First-principles data

Calculations on an In atom (bonded to 4 O; to 5 O without the defect; 2.32 Å from the defect) at an O vacancy (charge +2; the missing O was bonded to 1 In and 2 Zn; nearest metals In at 2.3 Å, Zn at 2.5 Å, Zn at 2.8 Å, Ga at 3.2 Å and Ga at 3.4 Å) in amorphous InGaZnO4 of low density (4.75 g/cm³) with r2SCAN (remark: such values missed their lab check, which had only other elements; a learned potential made the glass) yield a quadrupole coupling constant C_Q of ¹¹⁵In of 469 MHz and a quadrupolar asymmetry parameter η_Q of 0.65.